{"compound": "rhombohedral CoPd2Ni", "space_group": "R3m", "method": "LDA", "N(E) within ~0.4 eV of EF [states/eV per atom]": 1.391, "spin polarization near the Fermi level [%]": -57.10, "maximum spin magnetic moment on a single atom [μ_B]": 1.881}
{"compound": "NbSSe", "system": "Bi substituting for Nb in a sheet, 25% Bi", "method": "PBE", "N(E) within ~0.4 eV of EF [states/eV per atom]": 0.406}